Simulation summary

* Al(OH)₂(H₂O)-PH₂ cluster model of AlP at the second transition state of aluminum–phosphorus bond scission by OH⁻ in aqueous medium, 3 further explicit waters, etchant at 1 mol/L, hydrolysis; at this point: H transfer: ωB97M-V/SMD//B3LYP-D4 IAO-derived charge of the aluminum center 1.54 e, IAO partial charge of the leaving phosphorus atom -0.56 e